Simulation summary

Crystal & Space group & Functional & Result \\
\hline
Rb$_{2}$HgTe$_{2}$ & Ibam & r2SCAN+rVV10 & electron mass parallel to the b-axis 0.71 mₑ; electron effective mass along a 1.1 mₑ; m$_{e}$*[001] 1.8 mₑ \\
ZnSnF6 & P-31c & DFT-r2SCAN & in-plane (ab) electron effective mass 0.54 mₑ; m$_{e}$*[001] 0.50 mₑ \\
CdZn$_{3}$Se$_{4}$ & Amm2 & r2SCAN+rVV10 & electron effective mass along a 0.12 mₑ; electron mass parallel to the b-axis 0.13 mₑ; m$_{e}$*[001] 0.13 mₑ \\
AsHS$_{2}$ & Pna2$_{1}$ & r2SCAN+rVV10 & electron mass parallel to the b-axis 1.1 mₑ; electron effective mass along a 1.4 mₑ; m$_{e}$*[001] 1.8 mₑ \\
CaMnAl$_{4}$SiO$_{3}$(PO$_{4}$)$_{3}$(OH)$_{5}$ & C2/m & r2SCAN+U & m$_{e}$* at 13° from c 1.0 mₑ; electron mass parallel to the b-axis 1.1 mₑ; conduction-band effective mass 13° off the bc-plane normal 1.1 mₑ \\
Ag$_{2}$CrO$_{4}$ & I$\bar{4}$2m & DFT-r2SCAN & in-plane (ab) electron effective mass 1.2 mₑ; m$_{e}$*[001] 0.61 mₑ \\
Cs$_{2}$BaCd$_{2}$O$_{4}$ & C2/m & DFT-r2SCAN & conduction-band effective mass at 21° from [101] 0.27 mₑ; conduction-band effective mass at 2° from [10$\bar{1}$] 0.59 mₑ; electron mass parallel to the b-axis 0.60 mₑ \\
LaAgTeSe & P2$_{1}$/c & r2SCAN+rVV10 & conduction-band effective mass at 14° from [101] 0.22 mₑ; electron mass parallel to the b-axis 0.39 mₑ; conduction-band effective mass at 22° from [10$\bar{1}$] 1.4 mₑ \\